Calculated properties

Task: estimate the HSE06 on r2SCAN geometries result for an O atom (bonded to 2 In, 1 Ga and 1 Zn at 1.87 to 2.39 Å) in amorphous InGaZnO4 of low density (4.75 g/cm³) (defect-free, quenched sample 7) (remark: such values missed their lab check; a learned potential made the glass).
Answer: NQCC C_Q for ¹⁷O 4.50 MHz